Computed values

DFT-PBE run on MgCo3Ni3Sn6 in Cmm2, orthorhombic, (001) in-plane biaxial strain of -0.8% finished: density of electronic states g(E) within roughly 0.4 eV on either side of the Fermi level = 0.577 states/eV per atom, spin polarization ratio near the Fermi energy = -6.71 %, largest on-site spin moment = 0.622 μB
rev-vdW-DF2 run on Au10CdSn in C2, monoclinic finished: density of electronic states g(E) within roughly 0.4 eV on either side of the Fermi level = 0.293 states/eV per atom
DFT-PBE run on La3BiAl2O9 in P4/mmm, tetragonal (remark: doubtful) finished: density of electronic states g(E) within roughly 0.4 eV on either side of the Fermi level = 0.314 states/eV per atom
DFT (LDA) run on ordered SnMoS0.5Se3.5 in P3m1, trigonal finished: density of electronic states g(E) within roughly 0.4 eV on either side of the Fermi level = 0.366 states/eV per atom